{"formula": "V₂P", "sg": "I4/mcm, #140", "xc": "LDA", "electronic density of states near the Fermi level (within about 0.2 eV) [states/eV per atom]": 1.006}
{"formula": "Al", "sg": "Im-3m, #229", "case": "P = 2.5 GPa", "xc": "SCAN", "electronic density of states near the Fermi level (within about 0.2 eV) [states/eV per atom]": 0.408, "mean Fermi velocity ⟨v_F⟩ [10⁵ m/s]": 16.44}
{"formula": "KP6", "sg": "Pm-3m", "xc": "PBEsol", "remark": "doubtful", "electronic density of states near the Fermi level (within about 0.2 eV) [states/eV per atom]": 0.374}
{"formula": "LaLu₅IrSe₂", "sg": "Amm2, #38", "xc": "N12", "electronic density of states near the Fermi level (within about 0.2 eV) [states/eV per atom]": 0.729}
{"formula": "Mn₇Os", "sg": "I4/mmm, #139", "xc": "r²SCAN", "electronic density of states near the Fermi level (within about 0.2 eV) [states/eV per atom]": 0.914, "spin polarization near E_F [%]": -12.62, "largest atomic spin magnetic moment [μ_B]": 2.978}
{"formula": "CeFeGa₂", "sg": "Cmcm, #63", "xc": "HSE06", "remark": "doubtful: it relaxed to a cell whose proportions differ from the given one's by over 8%", "electronic density of states near the Fermi level (within about 0.2 eV) [states/eV per atom]": 0.465}
{"formula": "Ti₃SbO₂", "sg": "P-3m1, #164", "case": "P = 9 GPa", "xc": "LDA+U", "electronic density of states near the Fermi level (within about 0.2 eV) [states/eV per atom]": 0.772}
{"formula": "Cr₂TaMoC₄", "sg": "P2/m, #10", "xc": "vdW-DF2", "electronic density of states near the Fermi level (within about 0.2 eV) [states/eV per atom]": 0.558, "spin polarization near E_F [%]": 27.89, "largest atomic spin magnetic moment [μ_B]": 1.971}